At the HSE03 level, GeBiSbTe4 (space group R-3m) shows a computed band gap of 0.6 eV. In the lab, it shows a band gap of 0.2 eV (trigonal).
According to GGA-PBEsol, 2H-calcium digermanide (+2% (0001) biaxial strain) has a computed band gap of 0.0 eV.
At the HSE level, monoclinic ordered Ge0.125Si0.875 (space group Cm, #8) (at a pressure of 1 GPa) shows a computed band gap of 1.1 eV.
At the HSE level, hexagonal cadmium sulphide (space group P63mc, #186) shows a computed band gap of 2.1 eV. As measured, CdS (zincblende, F-43m) has a band gap of 2.4 eV (300 K, direct).
According to GGA-PBEsol, orthorhombic ordered Zr0.5Ti0.5Si (space group Pmc21, #26) (-1.2% (001) biaxial strain) has a computed band gap of 0.0 eV.
According to HSE03, tetragonal ordered SrZr0.5Ti0.5O3 (space group I4/m, #87) has a computed band gap of 3.9 eV.
According to GGA-PBEsol, monoclinic ordered Sn0.5GeSi1.5N4 (space group Pm, #6) (uniaxial strain ε = -1% along [010]) has a computed band gap of 2.4 eV.
According to LDA, monoclinic ordered AlP0.75As0.25 (space group Pm, #6) (+1.5% biaxial strain in (100), no Poisson relaxation) has a computed band gap of 1.4 eV.